DFT results

Ca2AgZn in P4/mmm
functional: r2SCAN+rVV10
shear modulus: 19 GPa
Young's modulus: 50 GPa

Sr2Au6Si3 (strontium gold silicide) in No. 167
functional: r2SCAN meta-GGA
formation energy: -0.47 eV/atom

V2Te2O9 in No. 43
functional: the study of doping limits (r2SCAN, against HSE06's band edges)
n-type doping limit below the conduction-band bottom: 0.38 eV

TiCuAl intermetallic in No. 74, elements: metals
functional: DFT (PBEsol)
energy of the cheapest swap of two unlike atoms: 0.17 eV

Zr4Ni3Ir intermetallic in No. 25, neutral vacancy on the nickel sublattice (V_Ni)
functional: DFT-LDA
change of the net moment by a vacancy: 0.00 μB

La3InC (lanthanum indium carbide) in No. 221
functional: r2SCAN+rVV10
net magnetic moment: 0.00 μB/atom

Ga16Sn7TcO32 in Cm
functional: r2SCAN meta-GGA
remark: the magnetic order is undecided
largest atomic moment: 3.28 μB
magnetisation: 0.07 T
lead of parallel spins over the best other order: 0.0 meV per magnetic atom

NdCrO4 (neodymium chromium oxide) in No. 141
functional: r2SCAN+U
density: 5.02 g/cm³
energy above competing phases: -2 meV/atom

Pt7InSi2 (platinum indium silicide) in No. 139
functional: r2SCAN meta-GGA
density: 16.20 g/cm³
energy above competing phases: -11 meV/atom
cohesive energy: 5.79 eV/atom
states at Fermi level: 0.28 per eV per atom

Sr2GeTe2S2 in No. 11
functional: r2SCAN+rVV10
bulk modulus: 36 GPa

NbMoBC in Cmcm
functional: r2SCAN meta-GGA
net magnetic moment: 0.00 μB/atom

Rb3NbO8 in No. 121
functional: r2SCAN+rVV10
elongation of the equilibrium shape: 1
flatness of the equilibrium shape: 1.09
share of the equilibrium shape on its main form of face: 53 %
mean surface energy of the equilibrium shape: 0.46 J/m²
formation energy of a 5 nm particle: -1.522 eV per atom
sphericity of the equilibrium shape: 0.94

RuIn7Ga8Sb16 (ruthenium indium gallium antimonide) in No. 121
functional: r2SCAN+rVV10
net magnetic moment: 0.03 μB/atom

BaCo4O8 (barium cobalt oxide) in No. 166
functional: HSE06 hybrid DFT
volume: 13.0 Å³/atom

SrPt2InGe (strontium platinum indium germanide) in No. 129, (100) surface
functional: r2SCAN meta-GGA
work function: 3.75 eV

Y2Ni21B6 (yttrium nickel boride) in No. 225, (111) surface
functional: r2SCAN meta-GGA
surface energy: 2.08 J/m2

Y2Cu2Cd intermetallic in No. 127, (201) surface
functional: r2SCAN meta-GGA
surface energy: 1.13 J/m2

ZnIn2SnP4 (zinc indium tin phosphide) in No. 121
functional: G0W0@r2SCAN (with r2SCAN's spin-orbit coupling added)
calculated least direct gap by G0W0 with spin-orbit coupling: 1.45 eV
calculated excess of the least direct gap over the band gap by G0W0 with spin-orbit coupling: 0.00 eV

NbMo4Si3 (niobium molybdenum silicide) in No. 140
functional: r2SCAN meta-GGA
formation energy: -0.42 eV/atom

AgMg2AlTe4 (silver magnesium aluminum telluride) in No. 121, arsenic at the tellurium position (As_Te)
functional: the study of a defect (r2SCAN+rVV10, against HSE06's band edges, with one trapped carrier's self-interaction removed)
defect's formation energy in mid-gap, under the growth that favours it: 0.80 eV

FeIn8P7F48 in No. 1
functional: HSE06 hybrid DFT
calculated band gap: 3.07 eV

ordered Ba0.875Ca0.125O2 in No. 8
functional: PBE0
volume: 16.3 Å³/atom

WCoSi (tungsten cobalt silicide) in No. 62, (013) surface
functional: r2SCAN meta-GGA
work function: 4.58 eV

Hf2NiAl3 in R-3m, (11-20) surface, no spin
functional: r2SCAN meta-GGA
work function: 4.35 eV

Ta2B (tantalum boride) in No. 87, (001) surface
functional: r2SCAN meta-GGA
surface energy: 3.07 J/m2

TaGa intermetallic in No. 123
functional: r2SCAN+rVV10
formation energy: -0.17 eV/atom

Cu3PO4 in No. 164
functional: HSE06 hybrid DFT
calculated least direct gap: 2.46 eV

CdAg2SiSeS3 in No. 31
functional: an optimally tuned hybrid (PBE-based)
tuned share of exact exchange at short range: 31.5 %
spread of the Wannier function that it's tuned on: 2.51 Å²

C14 Ni3Ta2Si
functional: r2SCAN meta-GGA
largest atomic moment: 0.57 μB
magnetisation: 0.44 T
size of the spin polarisation at Fermi level: 5 %
lead of parallel spins over the best other order: 17 meV per magnetic atom

spinel MgLu2Se4
functional: r2SCAN meta-GGA
volume: 26.9 Å³/atom

LiZr31Ga16 in Fmm2
functional: r2SCAN meta-GGA
formation energy: -0.50 eV/atom

TiC2O6 in No. 14
functional: r2SCAN+rVV10
bulk modulus: 44 GPa